DFT results

| formula | system | theory | remark | gas-phase electronic part of the Gibbs energy barrier at 25 °C [kJ/mol] | continuum solvation part of the Gibbs energy barrier at 25 °C [kJ/mol] | zero-point part of the Gibbs energy barrier at 25 °C [kJ/mol] | thermal enthalpy part of the Gibbs energy barrier at 25 °C [kJ/mol] | entropic (-TΔS) part of the Gibbs energy barrier at 25 °C [kJ/mol] |
|---|---|---|---|---|---|---|---|---|
| Si–O bond cleavage in Si(OH)3-OSi(OH)3 (a cluster model of SiO2) by HF in aqueous solution | 4 added explicit waters, c(etchant) = 1 mol/L, along the associative path | ωB97M-V/SMD//B3LYP-D4 | this method missed its lab check | -27.1 | -0.7 | 19.9 | -7.4 | 72.0 |